crystal	symmetry	method	remark	ΔE_mix vs. P4/mmm YGaAl₂ and P4/mmm YInAl₂ [meV per atom]
Y2InGaAl4	P4/mmm	MS-B86bl	doubtful: it includes the strain energy of another functional's geometry	-2.407